We ran HSE06 on Ga4SiC4 (P63mc) (-0.75% biaxial strain in the (0001) plane) and found that its volume is 11.7 Å³/atom.